Calculated properties

Within DFT-LDA, gallium(I) iodide in C2/m, no. 12 is found to have a lowest optical phonon at the zone centre (negative if imaginary) of -31.59 cm⁻¹.
W2Ru in Cmmm, no. 65 was studied in DFT (PBEsol), where its lowest optical phonon at the zone centre (negative if imaginary) equals -50.52 cm⁻¹.
A15 Nb3Au (-0.5% biaxial strain parallel to (110)) was studied in r2SCAN meta-GGA, where its lowest optical phonon at the zone centre (negative if imaginary) equals 78.43 cm⁻¹.
Within DFT-LDA, Te4Sb3AsCl4 in Cm, no. 8 is found to have a lowest optical phonon at the zone centre (negative if imaginary) of 40.97 cm⁻¹.